{"formula": "gas-phase ion-pair formation e⁻ + Nb(O)Me → NbO⁺ + CH3⁻ + e⁻", "xc": "B2GP-PLYP-D3(BJ)//ωB97X-D3(BJ)", "remark": "not checked against measurements", "thermochemical threshold energy at 0 K [eV]": 9.72}